formula & space group & case & method & remark & result \\
\hline
Sm2Ti2O5S2 & I4/mmm & F on S's site & r2SCAN with HSE06 band edges & 4f levels left out & charge-state transition level (+/0) under the CBM 0.01 eV \\
zircon-type ZrSiO4 & - & H at an interstitial site (H_i) & PBE0 & - & charge-state transition level (+/−) referenced to the VBM 5.12 eV \\
ordered CdI0.5Br1.5 & C2/m & - & r2SCAN+rVV10 & - & formation energy from the elements -0.95 eV atom⁻¹ \\
Lu2Cu(SO4)2(TeO3)2 & P-1 & (010) facet, O-terminated, with 2 O beneath & r²SCAN & - & surface formation energy 0.40 J m-2 \\